{"compound": "Cu3ZnS4", "space_group": "P-43m", "method": "r2SCAN meta-GGA", "net magnetic moment μ [Bohr magnetons per atom]": 0.00}
{"compound": "HfO2", "space_group": "R-3", "system": "temperature: 600, bands: hse06, doping: 21", "method": "r²SCAN's bands fitted to HSE06's (with spin-orbit coupling)", "band gap Eg used in the calculation (HSE06 including spin–orbit interaction, overlap counted as negative) [eV]": 6.17}